Simulation summary

crystal  symmetry  system  theory  remark  result
CoAu$_{2}$Ga$_{2}$  P3m1  -  r2SCAN  doubtful  elastic constant C44 21.27 GPa; Poisson's ratio (Hill average) 0.389; longitudinal speed of sound in a polycrystal 3.435 km/s; transverse speed of sound in a polycrystal 1.463 km/s; elastic Debye temperature 191.8 K
Mg$_{2}$Zn$_{4}$SeTe$_{5}$  P3m1  using the Cd$_{2}$Zn$_{4}$SeTe$_{5}$ cell parameters  PET-OMat-S (machine-learned potential)  -  elastic constant C44 14.16 GPa; Poisson's ratio (Hill average) 0.297; longitudinal speed of sound in a polycrystal 3.562 km/s; transverse speed of sound in a polycrystal 1.913 km/s; elastic Debye temperature 203.0 K
CoNiV$_{2}$Sb$_{4}$  P$\bar{3}$m1  -  SevenNet-l3i5 (machine-learned potential)  -  elastic constant C44 70.08 GPa; Poisson's ratio (Hill average) 0.376
LaCr$_{2}$SiGeC  P4mm  -  PET-OMat-S (machine-learned potential)  -  elastic constant C44 99.19 GPa; Poisson's ratio (Hill average) 0.192; longitudinal speed of sound in a polycrystal 6.309 km/s; transverse speed of sound in a polycrystal 3.896 km/s; elastic Debye temperature 518.4 K
ordered Sr$_{0.5}$Ca$_{0.5}$Te$_{2}$  P4/nbm  -  PBEsol  -  elastic constant C44 22.46 GPa; Poisson's ratio (Hill average) 0.265; longitudinal speed of sound in a polycrystal 3.491 km/s; transverse speed of sound in a polycrystal 1.976 km/s; elastic Debye temperature 206.7 K
Nb3Pt4  I4/mmm  -  PET-OMAD-S (machine-learned potential)  -  elastic constant C44 103.2 GPa; Poisson's ratio (Hill average) 0.379
Ca6HfS8  Fm-3m  -  PBEsol  -  elastic constant C44 30.24 GPa; Poisson's ratio (Hill average) 0.228; longitudinal speed of sound in a polycrystal 5.690 km/s; transverse speed of sound in a polycrystal 3.379 km/s; elastic Debye temperature 389.9 K
MgZrHg  P4/nmm  -  PBEsol  -  elastic constant C44 61.68 GPa